Simulation summary

| formula | symmetry | system | functional | remark | result |
|---|---|---|---|---|---|
| HfVGe | P4/nmm | (100) surface, 14.6 Å film | DFT (r2SCAN) | - | density of electronic states g(E) within roughly 0.2 eV on either side of the Fermi level 0.604 states/eV per atom |
| Nb₂RhCo₂ (100) | P4/mbm | film 6.7 angstroms in thickness | HSEsol | doubtful | density of electronic states g(E) within roughly 0.2 eV on either side of the Fermi level 0.676 states/eV per atom |
| Ta₂MoN₃ | P-6m2 | - | hybrid DFT (HSE06) | - | density of electronic states g(E) within roughly 0.2 eV on either side of the Fermi level 0.317 states/eV per atom |
| Pt2Cu | Pnma | (100) surface, 7.6 Å film | r2SCAN+SOC | - | density of electronic states g(E) within roughly 0.2 eV on either side of the Fermi level 0.954 states/eV per atom |
| Mn₂Ge | I4/mmm | - | DFT (r2SCAN) | - | density of electronic states g(E) within roughly 0.2 eV on either side of the Fermi level 0.606 states/eV per atom; spin polarization ratio near the Fermi energy 2.45 %; maximum local spin moment 3.040 Bohr magnetons |
| Nb₂W₂Mo (010) | Fmm2 | film 4.5 angstroms in thickness | HISS | - | density of electronic states g(E) within roughly 0.2 eV on either side of the Fermi level 0.767 states/eV per atom |
| Ca₄Pd₂Au | R-3m | - | DFT (r2SCAN) | - | density of electronic states g(E) within roughly 0.2 eV on either side of the Fermi level 0.421 states/eV per atom |
| LiCe₂O₃H | Immm | - | PBEsol+SOC | - | density of electronic states g(E) within roughly 0.2 eV on either side of the Fermi level 1.599 states/eV per atom; maximum local spin moment 0.695 Bohr magnetons; maximum on-site orbital magnetic moment (absolute value) 0.638 Bohr magnetons |
| BaPtGa₂ (11-20) | R-3m | film 4.3 angstroms in thickness | DFT (PBEsol) | - | density of electronic states g(E) within roughly 0.2 eV on either side of the Fermi level 0.582 states/eV per atom |
| CsCo₂P₂ (101) | I4/mmm | film 14.1 angstroms in thickness | optPBE-vdW | - | density of electronic states g(E) within roughly 0.2 eV on either side of the Fermi level 0.425 states/eV per atom; spin polarization ratio near the Fermi energy -5.21 %; maximum local spin moment 0.547 Bohr magnetons |
| Sc₅Au₄In (101) | P4/mmm | film 13.2 angstroms in thickness | DFT (PBEsol) | - | density of electronic states g(E) within roughly 0.2 eV on either side of the Fermi level 0.897 states/eV per atom |
| Sc₃TiIr₄ (110) | P4/mmm | film 6.6 angstroms in thickness | r2SCAN+SOC | doubtful | density of electronic states g(E) within roughly 0.2 eV on either side of the Fermi level 0.663 states/eV per atom |
| Y₃C₂ | R-3m | - | DFT (PBEsol) | - | density of electronic states g(E) within roughly 0.2 eV on either side of the Fermi level 0.369 states/eV per atom; C11 163.4 GPa; C12 45.35 GPa; C13 12.01 GPa; C33 82.98 GPa; C44 -0.09 GPa |
| SrAgZnSi₂ (100) | I-4m2 | film 8.5 angstroms in thickness | HSE03 | - | density of electronic states g(E) within roughly 0.2 eV on either side of the Fermi level 0.316 states/eV per atom |
| Cs2NbBr2I4 | C2/m | - | DFT (PBEsol) | - | density of electronic states g(E) within roughly 0.2 eV on either side of the Fermi level 0.991 states/eV per atom |
| Sc₅AsSe₅ (100) | C2/m | film 17.1 angstroms in thickness | N12 | - | density of electronic states g(E) within roughly 0.2 eV on either side of the Fermi level 0.448 states/eV per atom |